DFT results

Within a fit to the RPA's screening (on r²SCAN's bands), AlSb₃Sr₃ in Cmce is found to have a screening wavenumber of 1.13 Å⁻¹.